AlB2-type WB2 [P6/mmm]
functional: r2SCAN-L
D(E) averaged from about 0.4 eV below to about 0.4 eV above E_F: 0.460 states/eV per atom

Mo2N6V3Zr [P3m1]
functional: DFT-r2SCAN
D(E) averaged from about 0.4 eV below to about 0.4 eV above E_F: 0.517 states/eV per atom